Computed values

H$_{6}$Li$_{2}$Pt [Fm$\bar{3}$m] / DD-RSH-CAM / calculated band gap: 4.60 eV
AgMnTiS4 [Imma], +1.5% biaxial strain in the (001) plane / MACE-MPA-0 (machine-learned potential) / energy relative to the unstrained cell: 1.674 meV/atom / mean in-plane stress, positive in tension: 0.881 GPa
CoNb$_{2}$Ru$_{7}$ [P3m1] / PBEsol / formation energy: 0.07 eV per atom
B$_{2}$CaSe$_{6}$Y [R$\bar{3}$] / r2SCAN / formation energy: -0.94 eV per atom
Br$_{5}$Cs$_{2}$Ir [P4/mmm] / WC (remark: doubtful) / largest spin moment on one atom: 0.000 μB
SrSnV2O8 [P-3m1] / PET-MAD-S 1.6+D3(BJ) (machine-learned potential) / volume: 15.3 Å³ per atom
Cr$_{3}$O$_{5}$Sr$_{2}$ [Cmmm] / PBEsol / density of states within about 0.2 eV of the Fermi level: 0.714 states/eV per atom / spin polarisation near the Fermi level: 60.85 % / largest spin moment on one atom: 3.052 μB
Nb10Pb7 [P-31m], -0.8% biaxial strain in the (0001) plane / r2SCAN / lattice constant a: 8.209 Å / lattice constant c: 6.140 Å / density: 11.03 g/cm³ / mean distance to the nearest neighbour: 2.855 Å / shortest distance from Pb to its first shell of neighbours: 2.846 Å / longest distance from Pb to its first shell of neighbours: 3.784 Å
CdTe$_{2}$Zn [P$\bar{4}$m2], uniaxial strain ∥ [110]: +1% / PBEsol / onset of strong absorption (10 per μm): 2.167 eV / reflectance at 589 nm: 33.04 % / refractive index at 589 nm: 3.656 / extinction coefficient at 589 nm: 0.402 / refractive index at 193 nm: 1.166 / extinction coefficient at 193 nm: 2.286
Fe$_{2}$Mn$_{3}$Ni$_{2}$ [R3m] / HISS / calculated band gap: 0.00 eV
Te$_{2}$W [P$\bar{6}$m2] / rev-vdW-DF2 (remark: doubtful: two programs disagree under rev-vdW-DF2) / hole mass (harmonic mean over directions): 1.742 m_e
Ni$_{7}$Rh [Fm$\bar{3}$m] / r2SCAN+rVV10 / volume: 10.9 Å³ per atom